Calculated properties

HSE06 predicts that a Li(i) center in diarsenic triselenide (space group No. 12) has a shortest Li–Se separation, defect charge +1 of 2.68 Å.